crystal	case	method	remark	theoretical mean energy of the minority-spin in-gap impurity band above the valence band maximum [eV]	theoretical bottom of the dopant-induced minority-spin band in the bandgap, referenced to the top of the valence band [eV]	theoretical top of the minority-spin in-gap impurity band relative to the VBM [eV]	in-gap impurity band (IB) occupancy for minority spin [%]	proportion of the impurity-induced minority-spin gap states residing on thallium [%]	fraction of the minority-spin in-gap impurity band localized on the nearest neighbors of Tl [%]
4H-SiC (space group P6₃mc) with 1.56% of the Si atoms replaced by Tl (7.6×10²⁰ cm⁻³)	periodic supercell, dopant charge state q = 0, h site next to 4 C, undoped r2SCAN cell parameters, site point group 3m, SOC not included	r2SCAN meta-GGA	not checked against measurements; another form is close in energy, and other methods may prefer it; its carriers are neither clearly free nor bound; the valence band edge is ill-defined	0.23	0.15	0.33	17	13	30